At the HSE06 at r2SCAN's lattice level, substitutional Au adjacent to H at an interstitial site in diamond cubic silicon (charge state -1, C1 symmetry, close to Cs) shows a length of the H–Au bond at the defect center in a supercell of 64 lattice sites with single-k-point sampling of 1.620 Å.